DFT results

[r²SCAN] CoAl2 [Fddd]: mean Bader charge (Co) = -3.24 e, mean Bader charge (Al) = 1.62 e
[r²SCAN] Au6BaSb4 [No. 174]: mean Bader charge (Ba) = 1.39 e, mean Bader charge (Au) = -0.50 e, mean Bader charge (Sb) = 0.40 e
[r²SCAN] strontium scandate (SrSc2O4) [No. 227]: mean Bader charge (Sr) = 1.57 e, mean Bader charge (Sc) = 2.09 e, mean Bader charge (O) = -1.44 e
[r²SCAN] Au10CaCu2 [No. 69]: mean Bader charge (Ca) = 1.52 e, mean Bader charge (Cu) = 0.33 e, mean Bader charge (Au) = -0.22 e
[r²SCAN] LuBiO3 [C2/c]: mean Bader charge (Lu) = 2.21 e, mean Bader charge (Bi) = 1.83 e, mean Bader charge (O) = -1.35 e
[r²SCAN+rVV10] Ag2HgSe4Si [No. 121]: mean Bader charge (Ag) = 0.33 e, mean Bader charge (Hg) = 0.46 e, mean Bader charge (Si) = 2.18 e, mean Bader charge (Se) = -0.83 e
[r²SCAN] EuMoN2O [No. 1]: mean Bader charge (Eu) = 1.75 e, mean Bader charge (Mo) = 2.33 e, mean Bader charge (O) = -1.30 e, mean Bader charge (N) = -1.39 e
[r²SCAN] In7Sn3 [No. 12]: mean Bader charge (In) = 0.09 e, mean Bader charge (Sn) = -0.21 e
[r²SCAN] Sc4Ni2RhGa [R-3m]: mean Bader charge (Sc) = 1.51 e, mean Bader charge (Ni) = -1.32 e, mean Bader charge (Rh) = -1.99 e, mean Bader charge (Ga) = -1.41 e
[r²SCAN+rVV10] C11H20Cl3GaN2 [No. 2]: mean Bader charge (N) = -1.31 e, mean Bader charge (H) = 0.03 e, mean Bader charge (Ga) = 1.59 e, mean Bader charge (C) = 0.21 e, mean Bader charge (Cl) = -0.64 e
[r²SCAN] Ga3OZr5 [No. 193]: mean Bader charge (Zr) = 1.29 e, mean Bader charge (Ga) = -1.67 e, mean Bader charge (O) = -1.46 e
[r²SCAN+rVV10] RuSe8Ta3 [No. 44]: mean Bader charge (Ru) = 0.36 e, mean Bader charge (Ta) = 1.65 e, mean Bader charge (Se) = -0.67 e
[r²SCAN] As3Pd5Sr2 [No. 72]: mean Bader charge (Sr) = 1.44 e, mean Bader charge (Pd) = -0.40 e, mean Bader charge (As) = -0.30 e
[r²SCAN] ordered Hf0.25Zr0.75Sb [No. 156]: mean Bader charge (Hf) = 1.50 e, mean Bader charge (Zr) = 1.46 e, mean Bader charge (Sb) = -1.47 e
[r²SCAN] BiK3O6Sr2 [No. 12]: mean Bader charge (K) = 0.82 e, mean Bader charge (Sr) = 1.57 e, mean Bader charge (Bi) = 2.44 e, mean Bader charge (O) = -1.34 e
[r²SCAN] GaLa12Ni5 [No. 71]: mean Bader charge (La) = 0.77 e, mean Bader charge (Ni) = -1.48 e, mean Bader charge (Ga) = -1.82 e
[r²SCAN+rVV10] C12H36AgBiI12N4 [No. 2]: mean Bader charge (Ag) = 0.33 e, mean Bader charge (Bi) = 1.15 e, mean Bader charge (C) = 0.04 e, mean Bader charge (N) = -1.12 e, mean Bader charge (H) = 0.19 e, mean Bader charge (I) = -0.37 e
[r²SCAN] GaNi6Y2 [No. 12]: mean Bader charge (Y) = 1.62 e, mean Bader charge (Ni) = -0.52 e, mean Bader charge (Ga) = -0.14 e
[r²SCAN+rVV10] C8H14Br2N2O2 [No. 14]: mean Bader charge (C) = 0.47 e, mean Bader charge (H) = 0.13 e, mean Bader charge (O) = -1.27 e, mean Bader charge (N) = -1.32 e, mean Bader charge (Br) = -0.15 e
[r²SCAN] terbium nitride (TbN) [No. 225]: mean Bader charge (Tb) = 1.88 e, mean Bader charge (N) = -1.88 e
[r²SCAN] La5SbZn2 [No. 140]: mean Bader charge (La) = 0.96 e, mean Bader charge (Zn) = -1.48 e, mean Bader charge (Sb) = -1.83 e
[r²SCAN+rVV10] Au2BiInSn [No. 12]: mean Bader charge (Au) = -0.81 e, mean Bader charge (In) = 0.66 e, mean Bader charge (Sn) = 0.63 e, mean Bader charge (Bi) = 0.34 e
[r²SCAN] IrNiY3 [No. 12]: mean Bader charge (Y) = 1.35 e, mean Bader charge (Ni) = -1.46 e, mean Bader charge (Ir) = -2.59 e
[r²SCAN] Ir2LaScTi [No. 119]: mean Bader charge (La) = 1.51 e, mean Bader charge (Sc) = 1.46 e, mean Bader charge (Ti) = 1.29 e, mean Bader charge (Ir) = -2.13 e
[r²SCAN] AuP2Sn [No. 12]: mean Bader charge (Au) = -0.44 e, mean Bader charge (Sn) = 0.71 e, mean Bader charge (P) = -0.13 e
[r²SCAN] Ga4PdRh2Sr [No. 166]: mean Bader charge (Sr) = 1.35 e, mean Bader charge (Rh) = -0.88 e, mean Bader charge (Pd) = -0.50 e, mean Bader charge (Ga) = 0.23 e
[r²SCAN] Ca4Ce3N8Np [No. 166]: mean Bader charge (Ca) = 1.46 e, mean Bader charge (Ce) = 1.97 e, mean Bader charge (Np) = 2.10 e, mean Bader charge (N) = -1.73 e
[r²SCAN] Ru6YZr5 [No. 65]: mean Bader charge (Y) = 1.53 e, mean Bader charge (Zr) = 1.55 e, mean Bader charge (Ru) = -1.55 e
[r²SCAN] CHo2N6Si4 [No. 14]: mean Bader charge (Ho) = 2.09 e, mean Bader charge (Si) = 3.11 e, mean Bader charge (C) = -2.95 e, mean Bader charge (N) = -2.28 e
[r²SCAN+rVV10] Cs4InCl5 [I4]: mean Bader charge (Cs) = 0.85 e, mean Bader charge (In) = 0.72 e, mean Bader charge (Cl) = -0.83 e
[r²SCAN] SrTeO4 [Pbcn]: mean Bader charge (Sr) = 1.70 e, mean Bader charge (Te) = 3.39 e, mean Bader charge (O) = -1.27 e
[r²SCAN] Ni2Pt3Ti4 [No. 12]: mean Bader charge (Ti) = 1.40 e, mean Bader charge (Ni) = -0.52 e, mean Bader charge (Pt) = -1.52 e